Computed values

Within r2SCAN+rVV10, an adsorbed iron cluster of 3 atoms on clean MgO(100) (lowest flat-lying form) (remark: its magnetic state differs between methods; the flat form isn't level) is found to have a r_min(Fe-Fe) within the cluster of 2.30 Å, a closest contact with a surface O atom of 2.02 Å, a Bader charge transfer from the cluster to the support (positive when the cluster loses electrons) of -0.14 e, a sum of the Hirshfeld spin moments of the cluster atoms of 11.4 μB and an energy to detach the cluster from the support with its shape held frozen (positive if bound) of 2.47 eV.
Fe cluster with 4 atoms on Co(0001) (lowest flat-lying form) was studied in RPBE, where its r_min(Fe-Fe) within the cluster equals 2.52 Å, its closest contact with a surface Co atom equals 2.31 Å, its Bader charge transfer from the cluster to the support (positive when the cluster loses electrons) equals 0.59 e, its sum of the Hirshfeld spin moments of the cluster atoms equals 12.5 μB and its energy to detach the cluster from the support with its shape held frozen (positive if bound) equals 8.54 eV.